1. bare Al(111) surface, ordered monolayer of the phosphonic acid C6H7O3P (R-PO(OH)2 → RPO3* + H2, R = phenyl): optB88-vdW on rev-vdW-DF2 geometries (remark: not checked against measurements; a thicker slab binds a little more weakly; a small difference, which magnifies errors; at one density or more, the molecules pull a cation off the surface, and may etch it) reaction energy per additional molecule as coverage goes from 4.15 to 4.84 nm⁻² (negative if favourable) -10.4 eV
2. Ru at the Σ9 (221)[1-10] symmetric tilt grain boundary in fcc Ir, substituting for Ir, 1.13 solute atoms per nm²: PBEsol + SOC + Landauer transport (remark: the same calculation in r2SCAN missed its lab check on pure metals' clean boundaries; may not be converged) impurity-induced excess boundary resistance (resistance × area) 0.009 fΩ m², areal resistance 0.681 fΩ m², mean electron reflection probability 56.1 %, ballistic Landauer conductance per unit area 0.8229 ×10¹⁵ S/m²
3. N-decorated O vacancy near the interface of amorphous Al2O3 on amorphous InGa3Zn2O8, 0.4 Å into the amorphous Al2O3 from interface 2: r2SCAN (remark: one site in one model; includes a wider rearrangement of the stack; a lower structure may be missing; the defect moves or rebonds away from this site; an unsure charge correction; not checked against measurements) dissociation energy for release of a free N atom, EF = E_VBM of a-InGa3Zn2O8 6.04 eV
4. polar orthorhombic Hf0.5Zr0.5O2 (space group 29) with cation-site Ag at 6.25% and compensating O vacancies on 4.69% of the O sublattice, stress-free, one quasi-random Hf15Zr15Ag2O61 cell, uniform polarization reversal with oxygen crossing the cation planes, through Pbcm: HSE06 on r2SCAN+rVV10 geometries calculated energy gap (at the transition state) 3.78 eV
5. gas-phase dissociative ionization e⁻ + PtCl2(cod) → PtCl2 + cod⁺ + 2 e⁻, cod: 1,5-cyclooctadiene: r2SCAN-D4//ωB97X-D3(BJ) (remark: not checked against measurements) Eth (thermochemical, 0 K) 11.62 eV
6. amorphous Al2O3 with 7.2 OH per nm², Ru atom (in a molecule with no bond to the surface; bonded to 10 C) of intact adsorbed (2,4-dimethylpentadienyl)(ethylcyclopentadienyl)ruthenium, coverage 0.90 per nm²: r2SCAN+rVV10 (remark: one small patch, and a learned potential made the glass; the surface is metastable, as it has a lower form) minimum Ru–C bond length 2.15 Å, longest Ru–C bond length 2.22 Å, height relative to the topmost heavy atom of the surface before adsorption 1.9 Å
7. gas-phase dissociative electron attachment e⁻ + Hf(SiH3)(NMe2)3 → Hf(SiH3)(NMe2)2⁻ + NMe2: r2SCAN-D4//ωB97X-D3(BJ) (remark: not checked against measurements; a ground state's spin is unsure) Eth (thermochemical, 0 K) 3.72 eV
8. V_O near the SiO2/4H-SiC(1-100) interface, 3.1 Å into the amorphous SiO2 from interface 1, at a site bonded to 2 Si, Fermi level at the VBM of 4H-SiC, against O2 molecules: r2SCAN (remark: one site in one model; not checked against measurements) formation energy for a defect charge of 0 5.85 eV
9. clean W(110) surface, band of the bend of NH bonded to C and two W (mixed with the bend of CH bonded to two C and W; the higher in wavenumber of 2 such; 2 modes per cell) at the reacting site after the step aniline → NHPh* + H* (aniline dissociates at a bond to H), 1.1 nm² cell: rev-vdW-DF2 (remark: such values missed their lab check in r2SCAN+rVV10; the product may have lower forms) intensity-weighted centroid of the harmonic frequencies 1180 cm^-1
10. strontium difluoride (SrF2) (space group Fm-3m, no. 225), (110) surface plane, fluorite-type structure, 16.4 Å slab, relaxed in the 1×1 cell, cut between atomic planes 2.05 Å apart, with Sr and F outermost on both sides, for the outermost F atom: r2SCAN atomic displacement along the outward surface normal from the bulk-truncated position -0.01 Å, in-plane displacement from the bulk position 0.08 Å, net Bader charge -0.86 e, shortest fluorine-strontium distance 2.463 Å
11. the aqueous oxidation of the Si-Si bond of SiH3-SiH3 (a cluster model of silicon) by HO2⁻, 1 further explicit water, etchant at 1 mol/L, an alternative to the lowest path found, multistep oxidation: LC-ωPBE-D3(BJ)/SMD//B3LYP-D4 (remark: this method missed its lab check; with so few waters the barrier may be far off) effective activation Gibbs energy at 25 °C (maximum rise above the lowest preceding minimum, reactants included) 73.0 kJ/mol
12. GaP, Tc-on-Ga substitution, charge -1, spin 1/2, about C3v symmetry, nucleus: Ga with 4 P at 2.34 to 2.37 Å, 3.93 Å from the atom with the most spin, mean of 3 alike: PBEsol on HSE06 geometries atomic spin population (Voronoi partitioning) 0.036 electrons
13. rhombohedral perovskite lanthanum aluminium oxide, nearest-neighbor Mg_Al–V_Al pair, charge -2: r2SCAN ⟨q_Bader⟩ over 2 La atoms at 4.5 Å from the defect centre 2.15 e
14. hafnium zirconate (HfZrO4) (space group Pc, no. 7), nearest-neighbor W_Hf–V_Zr pair, polar orthorhombic phase, Hf and Zr in alternate (001) planes, charge -1, spin 1/2, about C1 symmetry, nucleus: W with 7 O at 1.82 to 2.38 Å, part of the defect, 4.86 Å from the atom with the most spin: PBEsol on HSE06 geometries (remark: transition-metal guests' couplings missed their lab check; this charge is never the stable one; the PAW potential made test molecules' isotropic parts too large; the isotropic part lacks core polarization) ¹⁸³W isotropic hyperfine coupling constant -0.38 MHz
15. β-gallium sesquioxide (space group C2/m, no. 12), nearest-neighbor C_O–Li_Ga pair, charge +2, at a 6-fold site of Ga, 3-fold site of O and a 4-fold site of O, C1 symmetry, local vibrational mode: the 3rd highest of 3: r2SCAN (remark: its lab check passed, but had no case like this; the structure may be metastable in r2SCAN; may lie within the host's longitudinal optical band) harmonic vibrational frequency 828 cm^-1, harmonic wavenumber ν̃ with the defect's carbon-12 atom replaced by carbon-13 823 cm^-1
16. bare hexagonal La2O3(0001), surface O atom (bonded to O and 3 La; 1.4 Å below the adsorbate-free surface's top heavy atom) beside reacted F2 (split into 2 × F (on La)), coverage 0.83 per nm²: HSE06 ΔSCF on r2SCAN+rVV10 geometries (remark: its lab check passed, but had no case like this; the substrate's O line converged slowly; other products may be lower; a little less sure, as it converged slowly) ΔEB(O 1s) relative to the substrate line 3.18 eV